First-principles data

## Bi$_{2}$O$_{2}$ICl (Pmma, No. 51), temperature: 300
Boltzmann equation in r2SCAN+rVV10 results
average lattice thermal conductivity at 300 K from the Boltzmann transport equation with r2SCAN: 2.76 W/(m K)
κ$_{lat}$ along the lowest-conductivity axis (T = 300 K, BTE, r²SCAN): 0.41 W/(m K)
r2SCAN+rVV10 anisotropy ratio (max/min) of the lattice thermal conductivity at 300 K: 9.9
mean relative phonon linewidth at 300 K (dispersion-corrected r2SCAN): 3.8 %
relative coherence contribution to the lattice thermal conductivity at 300 K (BTE, r2SCAN): 6.00 %

## La$_{2}$Pt$_{2}$O$_{7}$ (lanthanum platinum oxide) (Fd$\bar{3}$m, No. 227), temperature: 300
Boltzmann equation in r2SCAN results
average lattice thermal conductivity at 300 K from the Boltzmann transport equation with r2SCAN: 13.04 W/(m K)
κ$_{lat}$ along the lowest-conductivity axis (T = 300 K, BTE, r²SCAN): 13.04 W/(m K)
anisotropy factor κ$_{lat}$(max)/κ$_{lat}$(min) at T = 300 K from the BTE with the r2SCAN meta-GGA: 1.00
mean phonon Γ/ω at 300 K (r2SCAN BTE): 1.59 %
relative coherence contribution to the lattice thermal conductivity at 300 K (BTE, r2SCAN): 3.29 %

## InGa3S4 (Pnma), temperature: 300
Boltzmann equation in r2SCAN+rVV10 results
average lattice thermal conductivity at 300 K from the Boltzmann transport equation with r2SCAN: 7.44 W/(m K)
κ$_{lat}$ along the lowest-conductivity axis (T = 300 K, r2SCAN+rVV10): 3.27 W/(m K)
r2SCAN+rVV10 anisotropy ratio (max/min) of the lattice thermal conductivity at 300 K: 4.7
mean relative phonon linewidth at 300 K (dispersion-corrected r2SCAN): 0.8 %
relative coherence contribution to the lattice thermal conductivity at 300 K (BTE, r2SCAN): 2.00 %

## MgAs2O6 (P-31m), temperature: 300
Boltzmann equation in r2SCAN results
average lattice thermal conductivity at 300 K from the Boltzmann transport equation with r2SCAN: 19.65 W/(m K)
κ$_{lat}$ along the lowest-conductivity axis (T = 300 K, BTE, r²SCAN): 9.37 W/(m K)
anisotropy factor κ$_{lat}$(max)/κ$_{lat}$(min) at T = 300 K from the BTE with the r2SCAN meta-GGA: 2.64
mean phonon Γ/ω at 300 K (r2SCAN BTE): 0.89 %
relative coherence contribution to the lattice thermal conductivity at 300 K (BTE, r2SCAN): 1.44 %

## Te$_{5}$S (C2, No. 5), temperature: 300
Boltzmann equation in r2SCAN+rVV10 results
average lattice thermal conductivity at 300 K from the Boltzmann transport equation with r2SCAN: 1.29 W/(m K)
κ$_{lat}$ along the lowest-conductivity axis (T = 300 K, BTE, r²SCAN): 0.84 W/(m K)
anisotropy factor κ$_{lat}$(max)/κ$_{lat}$(min) at T = 300 K from the BTE with the r2SCAN meta-GGA: 2.15
mean phonon Γ/ω at 300 K (r2SCAN BTE): 2.42 %
relative coherence contribution to the lattice thermal conductivity at 300 K (BTE, r2SCAN): 4.80 %

## ZnGa$_{2}$GeN$_{4}$ (Pmn2$_{1}$, No. 31), temperature: 300, grain: 20
Boltzmann equation in r2SCAN results
average lattice thermal conductivity at 300 K from the Boltzmann transport equation with r2SCAN: 91.22 W/(m K)
κ$_{lat}$ along the lowest-conductivity axis (T = 300 K, BTE, r²SCAN): 88.86 W/(m K)
anisotropy factor κ$_{lat}$(max)/κ$_{lat}$(min) at T = 300 K from the BTE with the r2SCAN meta-GGA: 1.06
mean phonon Γ/ω at 300 K (r2SCAN BTE): 0.45 %
relative coherence contribution to the lattice thermal conductivity at 300 K (BTE, r2SCAN): 0.26 %
average lattice thermal conductivity at 300 K for a grain size of 20 nm (r2SCAN): 9.5 W/(m K)

## ditantalum pentoxide (Ta$_{2}$O$_{5}$) (Pmmn, No. 59), temperature: 300
Boltzmann equation in r2SCAN results
average lattice thermal conductivity at 300 K from the Boltzmann transport equation with r2SCAN: 10.48 W/(m K)
minimum over directions of the r2SCAN lattice thermal conductivity (LTC) at 300 K: 4.82 W/(m K)
r2SCAN anisotropy ratio (max/min) of the lattice thermal conductivity κ$_{L}$ at 300 K: 3.6
mode-averaged phonon linewidth normalized by frequency at 300 K with the r2SCAN meta-GGA: 2.8 %
relative coherence contribution to the lattice thermal conductivity at 300 K (BTE, r2SCAN): 4.87 %
observed: Ta2O5 (phase not stated): thermal conductivity 0.12 W/(m K) (cross-plane, 0.5-2.0 um sputtered film on silicon)